Calculated properties

hR24-WB$_{3}$, C dopant on a B site, sublattice concentration 1/24 by r2SCAN → length of lattice vector a 5.167 angstrom, unit-cell edge length c 9.444 angstrom, doped-site bond distance d$_{avg}$, averaged over the 3 nearest neighbours 1.656 angstrom, volumetric strain based on volume per atom -0.403 %
trigonal Sn$_{4}$HfS$_{2}$Se$_{8}$ [P3m1, No. 156], Fe dopant on a Sn site (site 2 of 4), sublattice concentration 1/12 by r2SCAN+rVV10 → length of lattice vector a 3.764 angstrom, unit-cell edge length c 30.58 angstrom, doped-site bond distance d$_{avg}$, averaged over the 6 nearest neighbours 2.456 angstrom, volumetric strain based on volume per atom -1.631 %
cubic CuBaSi [P2$_{1}$3, No. 198] by r2SCAN → length of lattice vector a 6.617 angstrom
cubic AlCo$_{4}$Sc [F-43m, No. 216], Cu dopant on a Co site, sublattice concentration 1/16 by PBEsol → length of lattice vector a 6.662 angstrom, doped-site bond distance d$_{avg}$, averaged over the 6 nearest neighbours 2.387 angstrom, volumetric strain based on volume per atom 0.601 %
tetragonal CoFe$_{6}$Ge [P4/mmm, No. 123] by PBEsol → length of lattice vector a 3.964 angstrom, unit-cell edge length c 5.677 angstrom
cubic Cr$_{23}$C$_{6}$ [Fm-3m, No. 225], Sc dopant on a Cr site (12-fold site), sublattice concentration 1/23 by r2SCAN → length of lattice vector a 10.55 angstrom, doped-site bond distance d$_{avg}$, averaged over the 12 nearest neighbours 2.637 angstrom, volumetric strain based on volume per atom 2.082 %
orthorhombic K$_{2}$RbI$_{3}$ [Immm, No. 71], Ba dopant on a K site, sublattice concentration 1/10 by r2SCAN → length of lattice vector a 5.081 angstrom, length of lattice vector b 7.210 angstrom, unit-cell edge length c 15.28 angstrom, doped-site bond distance d$_{avg}$, averaged over the 6 nearest neighbours 3.523 angstrom, volumetric strain based on volume per atom 0.002 %
tetragonal Pd$_{6}$MnHf [P4/mmm, No. 123], Li dopant on a Pd site (next to 4 Hf and 8 Pd), sublattice concentration 1/24 by r2SCAN → length of lattice vector a 3.964 angstrom, unit-cell edge length c 7.807 angstrom, doped-site bond distance d$_{avg}$, averaged over the 12 nearest neighbours 2.772 angstrom, volumetric strain based on volume per atom -0.213 %
BaSr, (001) film, about 10 Å thick by PBEsol → length of lattice vector a 9.540 angstrom, avg. NN distance r$_{NN}$ 4.118 angstrom, height difference Δz between the highest and lowest atoms 7.337 angstrom
tetragonal PbAgCs$_{2}$Cl$_{6}$ [I4/mmm, No. 139] by r2SCAN → length of lattice vector a 7.583 angstrom, unit-cell edge length c 10.72 angstrom
triclinic AlIn$_{4}$As$_{3}$Sb$_{2}$ [P1, No. 1] by r2SCAN → length of lattice vector a 4.369 angstrom, length of lattice vector b 6.186 angstrom, unit-cell edge length c 11.64 angstrom
trigonal Ge$_{3}$Si$_{2}$C [P3m1, No. 156] by r2SCAN → length of lattice vector a 3.688 angstrom, unit-cell edge length c 9.178 angstrom, mass density 4.395 g/cc, avg. NN distance r$_{NN}$ 2.196 angstrom, minimum nearest-neighbour distance 2.004 angstrom